Computed values

DFT-r2SCAN run on Rh-Co-Ni compound Rh2Co3Ni (C2/m) finished: net moment = 1.38 μB per atom
DFT-PBEsol run on zirconium nickel germanide Zr3Ni4Ge4 (Immm) finished: volume = 14.7 Å³ per atom